When K₂LiScCl₆ in I4/m is calculated with hybrid DFT (HSE06), the energy of formation is -2.19 eV/atom.

When Al at the As position in Ta₄C₂SbAs in P6̄m2 (1 out of 4) is calculated with DFT (r2SCAN), the substitution energy is 1.60 eV.

When Sr at the K position in a sheet of KOsOBr₄ (1 out of 4) is calculated with DFT-PBEsol, the density of states within about 0.4 eV of the Fermi level is 0.688 states/eV per atom and the largest spin moment on one atom is 0.000 μB.

When Cu₂NbVO₆ in R3 is calculated with LDA+U (remark: doubtful: it includes the strain energy of another functional's geometry), the energy of mixing from CuVO3 and CuNbO3 in the R-3 structure is 4.168 meV/atom.

We ran r2SCAN+D3(BJ)-ATM on ScPoBr in Pmmn and found that its volume is 31.9 Å³/atom.

When Sr4ZnCdGe4O2S12 in P-4 is calculated with SevenNet-0 (machine-learned potential), the transverse speed of sound in a polycrystal is 2.186 km/s and the elastic Debye temperature is 251.3 K.

When LaGaAl₂O₆ in P1̄ is calculated with DFT-PBEsol, the volume is 12.2 Å³/atom.

We ran MACE-MPA-0 (machine-learned potential) on neutral interstitial Li in CsKSeF₆ in P312 (vs. pure elements, 27 atoms/cell) and found that its defect formation energy is -0.49 eV.

We ran DFT-PBEsol on InAl3N4 in R3m and found that its energy of formation is -1.00 eV/atom.

When Rb₂ZrCl₄Br₂(010) surface in C2/m (film thickness 10.9 Å) is calculated with hybrid DFT (HSE06), the surface energy is 0.07 J/m2.

When Co₁₀NiPtAl₄ in Imm2 is calculated with DFT-PBEsol, the mean distance from Pt to its 12 nearest neighbours is 2.561 Å.

We ran rVV10 on Br at the O position in GeO in Pca2₁ (1 out of 16) and found that its calculated gap between filled and empty levels is 0.122 eV.

When the (11-20) surface of VTa2NbC4 in R-3m (4.6 Å film) is calculated with HSE12, the calculated band gap is 0.00 eV.

We ran DFT (LDA) on MgY₂Se₃(001) surface in I4/mmm (film thickness 8.6 Å) and found that its work function is 2.69 eV.

We ran DFT (LDA) on Cu at the Al position in zinc-blende AlAs (1 out of 16) (remark: doubtful: the moment doesn't fit the electron count, so bands are partly filled on this k-mesh) and found that its net spin moment of the cell is 0.872 μB and its largest spin moment on one atom is 0.155 μB.

When Pb3Hg3SeTe2S3 in Cm is calculated with DFT (r2SCAN), the density is 7.372 g/cm³, the mean distance to the nearest neighbour is 2.709 Å, the lattice constant a is 15.80 Å, the lattice constant b is 4.346 Å, the lattice constant c is 11.12 Å and the β of the conventional cell is 102.7 °.